DFT results

Formula, Symmetry, Case, Method, "Near-Fermi-level density of states (DOS, window half-width ≈ 0.4 eV) [states/eV per atom]"
Pd5Ag4, I4/mmm, "neutral Ag-on-Pd antisite (next to 6 Ag and 6 Pd), 27-atom cell", r2SCAN+rVV10, 0.548